First-principles data

| Formula | Symmetry | Case | Theory | Remark | Result |
|---|---|---|---|---|---|
| amorphous In-Ga-Zn-O (In:Ga:Zn = 10:1:1) | - | O atom (bonded to 4 In; 3.76 Å from the defect) at interstitial H (charge -1; as a hydroxyl; nearest metals In at 2.5 Å, In at 2.7 Å, In at 2.8 Å, Ga at 2.8 Å and Ga at 2.9 Å) | LAK on r2SCAN geometries | such values missed their lab check; a learned potential made the glass; it may ionize in a larger cell; metals trap two of the electrons, and in HSE06 such forms are almost never as stable as charge +1 | ¹⁷O QCC (C_Q) -1.16 MHz |
| 4H-SiC | - | F at an interstitial site, 4H host, orientation-averaged, defect in the +1 charge state, scattering by free electrons and holes omitted | HSE06 (partly with r2SCAN force constants) + T-matrix and Boltzmann transport | the same calculation in r2SCAN missed its lab check on dopants that give free carriers; the defect's scattering is probably a little low; rough, as an atom is too loosely held to be harmonic | lattice thermal conductivity at 300 K for a defect concentration of 1 × 10¹⁷ cm⁻³ 471 W/m·K; κ_lat(300 K) at a defect concentration of 1×10¹⁸ cm⁻³ 464 W/m·K; κL at 300 K with 1 × 10¹⁹ defects/cm³ 415 W/m·K; lattice thermal conductivity at 300 K for a defect concentration of 1 × 10²⁰ cm⁻³ 267 W/m·K; κL at 300 K with 1 × 10²¹ defects/cm³ 114 W/m·K |
| clean Mo(110) surface | - | band of the C-H stretch of CH bonded to two C and N (2 modes per cell) at the reacting site after the step SiH3(NiPr2) → SiH3* + NiPr2*, 1.1 nm² supercell | r2SCAN+rVV10 | such values missed their lab check in r2SCAN+rVV10; the product may have lower forms | intensity-weighted mean harmonic frequency 2677 cm^-1; harmonic band position after H → D exchange 1960 cm^-1 |
| amorphous In-Ga-Zn-O (In:Ga:Zn = 2:1:3) | - | O atom (neighbours Zn at 1.95 Å (which has 4 O), Zn at 2.02 Å (4 O), In at 2.14 Å (5 O), In at 2.35 Å (5 O)), defect-free quenched configuration #2, spectral broadening 1 eV, measured ZnO peak used as the energy calibration standard | LAK with a full core hole on r2SCAN geometries | not checked against measurements; a learned potential made the glass | maximum cross-section σ_max of the 1st of 2 O K-edge absorption peaks 1.19 Mb; σ_peak (O K-edge, 2nd of 2 peaks) 0.51 Mb |
| bromellite (BeO) | - | Cr at an interstitial site, each chemical potential set to the energy per atom of the pure element | HSE06 | a lower state may be missing; the guest may have taken a host atom's site; a hybrid suits this metal reservoir poorly; not checked against measurements | formation energy at the VBM for charge state -1 18.48 eV; formation energy at the VBM for charge state -2 26.56 eV |
| RuSi | No. 221 | freestanding 0.96-nm-diameter nanowire oriented along the [110] direction, 24-atom Ru12Si12 repeat unit | r²SCAN | this method missed its lab check on elements' work functions | WF 4.44 eV |
| normal Si–O bond near the interface of SiO2 with the polar faces of GaN | - | 1.3 Å into the amorphous SiO2 from interface 1, the Ga face, (0001), of GaN against SiO2, total charge 0, reaction: among the atoms of Si-O + HCl, a step that breaks O-H and forms O-H | HISS | one path at one site in one model; not checked against measurements | energy of reaction (final minus initial state) -0.25 eV |
| amorphous In-Ga-Zn-O (In:Ga:Zn = 3:1:2) | - | In atom (neighbours O at 2.13, 2.20, 2.23 and 2.27 Å; H at 1.79 Å; nearest metal Ga at 2.97 Å; 1.79 Å from the defect) at an O vacancy with one H 2.7 Å away (charge 0; as H on metal; the missing O was bonded to 1 In, 1 Ga and 2 Zn; the metals nearest to the vacant site are Ga at 1.7 Å, In at 2.0 Å, Zn at 2.8 Å, Zn at 3.0 Å and Zn at 3.0 Å) | LAK on r2SCAN geometries | not checked against measurements; a learned potential made the glass; it may ionize in a larger cell; the isotropic part lacks core polarization; this form is never the stable one in HSE06 | ¹¹⁵In hyperfine tensor average (Axx + Ayy + Azz)/3 421 MHz; principal ¹¹⁵In hyperfine coupling constant of least magnitude 353 MHz; ¹¹⁵In HFCC (intermediate-magnitude principal component) 358 MHz; largest-magnitude principal value of the ¹¹⁵In hyperfine tensor 551 MHz |
| bare (100) face of TiN | - | C atom (in CH3; bonded to 3 H, and to Ti of the surface; one of 2 alike) of the adsorbed product of the step AlMe2* → AlMe* + Me* (earlier: AlMe3 monomer dissociates at its bond to Me), 0.86 nm⁻² coverage | r2SCAN+rVV10 | the program warned about the relaxation's electronic state; the product may have lower forms | shortest C–H bond length 1.09 angstrom; largest bond length d(C–H) 1.10 angstrom; carbon–titanium bond distance to the surface 2.14 angstrom; perpendicular height above the outermost heavy atom of the adsorbate-free substrate 2.3 angstrom |
| Hf(NH3)Cl3* → Hf(HCl)(NH2)Cl2* on Hf/N-terminated HfN(100) | - | - | optB88-vdW//rev-vdW-DF2 | the same calculation in rev-vdW-DF2 missed its lab check | barrier height from the adsorbed reactant to the transition state 1.68 eV |
| an As vacancy near the interface of pseudomorphic In0.5Ga0.5P on GaAs(001) | - | 2.1 Å into the GaAs from interface 1, at a site bonded to 4 Ga | TASK | one site in one model; a metastable level in HSE06; includes a wider rearrangement of the stack; the same calculation in HSE06 missed its lab check | -1/-2 CTL relative to the GaAs VBM 1.21 eV |
| gaseous GaMe2(SiH3) | - | name: dimethyl(silyl)gallium | binary-encounter-Bethe (BEB) theory on G0W0 levels//ωB97X-D3(BJ) | not checked against measurements | total electron impact ionisation cross-section at 10 eV 0.129 Å²; total electron impact ionisation cross-section at 12 eV 0.746 Å²; total electron impact ionisation cross-section at 15 eV 2.57 Å²; total electron impact ionisation cross-section at 20 eV 6.23 Å²; total electron impact ionisation cross-section at 30 eV 11.0 Å²; total electron impact ionisation cross-section at 50 eV 14.3 Å² |
| SiF4/hydroxylated m-HfO2(001), bridging OH density 7.6 nm⁻² | - | 0.95 intact molecules per nm² | ωB97M-V//r2SCAN+rVV10 | not checked against measurements | E_slab+ads − E_slab − E_ads,free -1.54 eV |
| α-Al2O3 | - | Ca atom occupying an Al lattice site, charge +1, spin 1, about C1 symmetry, nucleus: Al with 6 O at 1.80 to 2.05 Å, 2.0 Å from the atom with the most spin, mean of 2 alike | DD-PBE0 on HSE06 geometries | the isotropic part lacks core polarization | a_iso(²⁷Al) -8.07 MHz; ²⁷Al dipolar hyperfine coupling b (A∥ = a_iso + 2b) -0.29 MHz |
| bare Pt(111) surface | - | ordered monolayer of the phosphonic acid C18H39O3P (R-PO(OH)2 → RPO3H* + ½ H2, R = octadecyl), 3.75 molecules per square nanometre, with 1 in the computational cell | rev-vdW-DF2 | this kind of calculation missed its lab check; such changes were mostly too negative | change in work function after coating (Δφ) -1.78 eV |
| the reaction CH2C(CH)CH2* → CH2C(C)CH2* + H* on Al-terminated Ni2Al3(10-11) | - | - | harmonic transition-state theory on r2SCAN+rVV10//rev-vdW-DF2 | the same calculation in rev-vdW-DF2 missed its lab check on barriers | base-10 logarithm of the forward reaction rate constant in s⁻¹ at 200 °C -3.5; base-10 logarithm of the forward reaction rate constant in s⁻¹ at 300 °C -0.5; base-10 logarithm of the forward reaction rate constant in s⁻¹ at 400 °C 1.6; log10 of the backward rate constant in site⁻¹ s⁻¹ at 300 °C and unit coverages -1.4 |
| Ru(0001)-p(2×2)-O (θ = 1/4, hcp sites) | - | O atom (bonded to S) of intact adsorbed SO2, 0.99 nm⁻² coverage | r2SCAN on r2SCAN+rVV10 geometries | - | ground-state Bader charge of O -1.20 e; Bader atomic charge q(O) in the core-hole final state, hole charge counted -0.76 e; extra electrons in the adsorbate's Bader volumes with the core hole relative to the ground state (overestimate of charge transfer) 0.80 |
| amorphous InGaZnO4 cooled from the melt at 3 K/ps | - | O atom (bonded to 1 In, 1 Ga and 2 Zn; 2.64 Å from the defect) at an O vacancy with one H 3.4 Å away (charge -1; as H on metal; the missing O was bonded to 2 Ga and 2 Zn; the metals nearest to the vacant site are Zn at 1.3 Å, Zn at 1.6 Å, Ga at 2.3 Å, In at 2.8 Å and Ga at 3.2 Å) | r²SCAN | such values missed their lab check; a learned potential made the glass; it may ionize in a larger cell; metals trap two of the electrons, and in HSE06 such forms are almost never as stable as charge +1 | ¹⁷O QCC (C_Q) -2.98 MHz; EFG tensor asymmetry 0.24 |
| Ir(CH2CHCHCH2)Cp adsorbed on Ir(211) precovered with 7.7 O per nm² | - | 1.82 nm² surface supercell | rev-vdW-DF2 | this method missed its lab check on clean surfaces | formation energy (against Ir(CH2CHCHCH2)Cp(g)) -2.33 eV; adsorption energy penalty vs. the clean surface (positive = weaker binding) 2.13 eV |
| amorphous In-Zn oxide (In:Zn = 1:3) | - | O atom (neighbours Zn at 1.97 Å (which has 5 O), Zn at 2.01 Å (4 O), Zn at 2.07 Å (4 O), In at 2.17 Å (6 O)), defect-free, quenched sample 7, 1 eV broadening, energy scale calibrated to ZnO's measured peak | LAK with a full core hole on r2SCAN geometries | such values missed their lab check; a learned potential made the glass | photon energy at which the O K-edge absorption cross section first reaches 0.25 Mb 531.56 eV; center of mass of the O K-edge XAS spectrum between 528 and 548 eV 538.47 eV; energy of the 1st of 4 peaks in the oxygen K-edge X-ray absorption spectrum 533.6 eV; O K-edge NEXAFS peak energy (2nd peak out of 4) 535.7 eV; energy of the 3rd of 4 peaks in the O K-edge XAS spectrum 539.7 eV; photon energy of the 4th of 4 absorption maxima at the oxygen K edge 546.7 eV |
| a-In-Ga-O (cation ratio In:Ga = 1:5) | - | Ga atom (bonded to 4 O; 2.71 Å from the defect) at interstitial H (charge -1; as H on metal; nearest metals Ga at 1.7 Å, Ga at 1.8 Å, Ga at 2.7 Å, Ga at 3.2 Å and Ga at 3.2 Å) | r²SCAN | not checked against measurements; a learned potential made the glass; usually not the lowest form at this charge; without the cell's charged background, about 0.2 eV higher per unit of positive charge; with the core hole its sign may differ | initial-state contribution to the Ga 1s binding energy shift from the average over Ga atoms in the defect-free film 0.07 eV; Ga 1s binding energy shift without final-state effects, relative to the same atom in the absence of the defect -0.11 eV |
| monoclinic ZrO2 | - | Ge–Ta complex (Ge(Zr)–Ta(Zr)), charge state +1 | r²SCAN | - | Q_Zr (Bader, single atom at r = 4.4 Å from the defect centre) 2.67 e |
| wurtzite AlN | P63mc | Au on Al's site, charge +2, spin 1, about C3v symmetry, nucleus: N with 3 Al at 1.89 to 1.92 Å and 1 Au at 2.09 Å, with the most spin, mean of 3 alike | r2SCAN on HSE06 geometries | in a test radical the isotropic part was over 25% off the all-electron value | isotropic hyperfine parameter A_iso of ¹⁴N 11.4 MHz; ¹⁴N anisotropic hyperfine constant b (A∥ = a + 2b) 7.80 MHz |
| Nb3B4 | No. 71 | (001) surface orientation, in-plane transport direction orthogonal to [100], no grain boundaries, purely diffuse surface scattering | r2SCAN + a Boltzmann size-effect model | not checked against measurements; its bulk resistivity comes from a calculation that missed its lab check | line resistivity at 295 K (5 nm CD, aspect ratio 1) 35.3 μΩ cm; line resistivity at 295 K (10 nm CD, aspect ratio 1) 22.6 μΩ cm; line resistivity at 295 K (20 nm CD, aspect ratio 1) 16.1 μΩ cm |